compound, system, functional, remark, result
the reaction Ir(CH2CHCH2)(CO)3* → Ir(CH2CHCH2)(CO)2* + CO* on Ir(100), -, optB88-vdW//rev-vdW-DF2, the same calculation in rev-vdW-DF2 missed its lab check; it probably has a faster way to split, "ETS − EIS, with the adsorbed reactant as initial state 0.07 eV; transition-state level on the energy profile, with the gas-phase reactant as zero -4.93 eV"
reaction Rh(EtCp)(CO)2* → Rh(EtCp)(CO)* + CO* on Rh(111) precovered with 7.6 CO per nm², in-plane cell area 1.57 nm², rev-vdW-DF2, this method missed its lab check on clean surfaces' barriers, "ETS − EIS, with the adsorbed reactant as initial state 0.03 eV; ETS(covered) − ETS(clean), both relative to the gas phase 0.43 eV"
the reaction Ru(Me-amd)2(CO)2* → Ru(Me-amd)2(CO)* + CO* on Ru(0001) precovered with 4.4 C2H5 per nm², "1.59 nm² cell, Me-amd: N,N'-dimethylacetamidinate", r2SCAN+rVV10//rev-vdW-DF2, "the same calculation in rev-vdW-DF2 missed its lab check on clean surfaces' barriers; the layer rearranges into a higher form than its reference, and a lower one may exist; the barrier may be too high, as the path starts above the reactants' lowest state; the search may have missed a lower arrangement of the layer", "ETS − EIS, with the adsorbed reactant as initial state 0.59 eV"
dissociation of adsorbed CHCHCH into adsorbed C2H2 and CH on the Al-terminated Ni2Al3(10-11) surface, -, RPBE//rev-vdW-DF2, a much lower path may exist, "ETS − EIS, with the adsorbed reactant as initial state 1.53 eV"
"CF3C(O)CHC(CF)O* → CF2C(O)CHC(CF)O* + F* step on the (001) face of Al/Cu-terminated η2-CuAl, indexed with b < c < a", -, rev-vdW-DF2, this method missed its lab check, "ETS − EIS, with the adsorbed reactant as initial state 0.24 eV"
the reaction Ru(chd)(CO)3* → Ru(cyclo[CH2CHCHCHCHCH])(CO)3* + H* on Al-terminated RuAl(100) precovered with 22.3 Ru per nm², "1.61 nm² cell, chd: 1,3-cyclohexadiene", RPBE//rev-vdW-DF2, "the surface itself rearranges; may include the slab's own magnetism; the layer rearranges into a higher form than its reference, and a lower one may exist; an adsorbate's ring lies on the surface, and has nearly left its metal; it may split as it lands; the program warned about an electronic state; the search may have missed a lower arrangement of the layer; further bonds break past the saddle", "ETS − EIS, with the adsorbed reactant as initial state 0.56 eV"
the reaction MoCl4* → MoCl3* + Cl* on Mo(110) precovered with 7.1 NH per nm², 1.12 nm² cell, optB88-vdW//rev-vdW-DF2, "the same calculation in rev-vdW-DF2 missed its lab check on clean surfaces' barriers; the layer rearranges into a higher form than its reference, and a lower one may exist; it may split as it lands; the layer has a lower arrangement that the search missed; the search may have missed a lower arrangement of the layer", "ETS − EIS, with the adsorbed reactant as initial state 0.33 eV"
reaction AlH(CH3)2* → Al(CH3)2* + H* on Al-terminated γ-TiAl(110) precovered with 8.8 Cl per nm², in-plane cell area 1.37 nm², optB88-vdW//rev-vdW-DF2, "the same calculation in rev-vdW-DF2 missed its lab check on clean surfaces' barriers; the surface itself rearranges; the layer rearranges into a lower form than its reference; it may split as it lands; the layer has a lower arrangement that the search missed; counts from the reactant's rearranged layer; the top may be too high, as its layer is in a higher form than the reactant's; the search may have missed a lower arrangement of the layer; may include a further rebuilding of the surface; the layer is metastable", "ETS − EIS, with the adsorbed reactant as initial state 0.63 eV"
the reaction PFO* → PF* + O* on Pt(111), -, RPBE//rev-vdW-DF2, -, "ETS − EIS, with the adsorbed reactant as initial state 2.07 eV"
reaction iPr-dad* → CH3CH(CH3)NCHCHNC(CH3)CH3* + H* on Ni/Si-terminated NiSi(010) (axes b < a < c), "iPr-dad: 1,4-diisopropyl-1,4-diazabutadiene", RPBE//rev-vdW-DF2, "may include a sideways shift of the top layer, which this method favours", "ETS − EIS, with the adsorbed reactant as initial state 0.98 eV; transition-state level on the energy profile, with the gas-phase reactant as zero -0.29 eV"
the reaction NH* → H* + N* on Al-terminated NiAl(100), -, optB88-vdW//rev-vdW-DF2, the same calculation in rev-vdW-DF2 missed its lab check, "ETS − EIS, with the adsorbed reactant as initial state 1.66 eV"
bond scission in Mo(NH3)(PF3)* to give Mo(NH3)* and PF3* on a β-Mo2N(001) slab terminated by Mo and N atoms, -, rev-vdW-DF2, "this method missed its lab check; only an estimate, as no saddle converged", "ETS − EIS, with the adsorbed reactant as initial state 0.00 eV"
SiF2I* scission to SiF2* + I* on Si-terminated ZrSi2 (021) (axis convention c < a < b), -, r2SCAN+rVV10//rev-vdW-DF2, the same calculation in rev-vdW-DF2 missed its lab check, "ETS − EIS, with the adsorbed reactant as initial state 0.43 eV"
"H2(ads) → 2 H(ads) on Al/Rh-terminated RhAl(110), H precoverage 13.8 nm⁻²", in-plane cell area 1.01 nm², optB88-vdW//rev-vdW-DF2, the same calculation in rev-vdW-DF2 missed its lab check on clean surfaces' barriers; getting through the layer probably has a higher barrier, "ETS − EIS, with the adsorbed reactant as initial state 0.32 eV; Ea of the reverse step, with the products adsorbed apart as the reference 0.23 eV; transition-state level on the energy profile, with the gas-phase reactant as zero 0.25 eV"
the reaction Sc(N(CH3)2)3* → Sc(N(CH3)2)2* + N(CH3)2* on Al/Sc-terminated Al3Sc(111) precovered with 10.3 H per nm², 2.03 nm² cell, RPBE//rev-vdW-DF2, the surface itself rearranges, "ETS − EIS, with the adsorbed reactant as initial state 1.07 eV"
reaction cyclo[CH2CH2CHCHCH]* → CpH* + H* on Mo/Si-terminated tetragonal MoSi2(110), -, r2SCAN+rVV10//rev-vdW-DF2, the same calculation in rev-vdW-DF2 missed its lab check, "ETS − EIS, with the adsorbed reactant as initial state 0.46 eV"
the reaction SiHF2* → SiHF* + F* on Co/Si-terminated CoSi2(110), -, optB88-vdW//rev-vdW-DF2, the same calculation in rev-vdW-DF2 missed its lab check, "ETS − EIS, with the adsorbed reactant as initial state 0.62 eV"
the reaction Si3H8* → SiH3SiH2* + SiH3* on Si-terminated Mo3Si(110) precovered with 3.0 CO per nm², 1.35 nm² cell, r2SCAN+rVV10//rev-vdW-DF2, the same calculation in rev-vdW-DF2 missed its lab check on clean surfaces' barriers; it may split as it lands, "ETS − EIS, with the adsorbed reactant as initial state 0.46 eV"
Zr(C2H5)Br3* → Zr(C2H4)Br3* + H* on the Al-terminated D0₂₃ ZrAl3(110) surface, -, r2SCAN+rVV10//rev-vdW-DF2, "the same calculation in rev-vdW-DF2 missed its lab check; the barrier may be too low, as DFT didn't follow the whole path", "ETS − EIS, with the adsorbed reactant as initial state 0.72 eV"
reaction HfCp(NH)Cl3* → HfCp(NH)Cl2* + Cl* on Hf/N-terminated HfN(100), -, r2SCAN+rVV10//rev-vdW-DF2, the same calculation in rev-vdW-DF2 missed its lab check; the saddle has no imaginary mode on a rigid slab, "ETS − EIS, with the adsorbed reactant as initial state 0.62 eV"
CH3CHCH* → CH3CCH* + H* step on a θ-CuAl2(101) slab with mixed Al/Cu termination, -, rev-vdW-DF2, this method missed its lab check, "ETS − EIS, with the adsorbed reactant as initial state 1.20 eV"
the reaction SiFN(CH3)2* → N(CH3)2* + SiF* on Si-terminated HfSi(210) (axes b < c < a), -, optB88-vdW//rev-vdW-DF2, the same calculation in rev-vdW-DF2 missed its lab check; the saddle has no imaginary mode on a rigid slab, "ETS − EIS, with the adsorbed reactant as initial state 1.11 eV"
the reaction CH4* → CH3* + H* on Sc/Si-terminated ScSi(010) (axes c < a < b), -, optB88-vdW//rev-vdW-DF2, the same calculation in rev-vdW-DF2 missed its lab check, "ETS − EIS, with the adsorbed reactant as initial state 1.21 eV; transition-state level on the energy profile, with the gas-phase reactant as zero 0.93 eV"
the reaction SiHI2* → SiHI* + I* on Si/Ti-terminated C54-TiSi2(131) (axes a < b < c), -, RPBE//rev-vdW-DF2, -, "ETS − EIS, with the adsorbed reactant as initial state 0.07 eV"
the reaction SiClI2* → SiI2* + Cl* on Si-terminated Mo5Si3(110), -, optB88-vdW//rev-vdW-DF2, the same calculation in rev-vdW-DF2 missed its lab check, "ETS − EIS, with the adsorbed reactant as initial state 0.49 eV"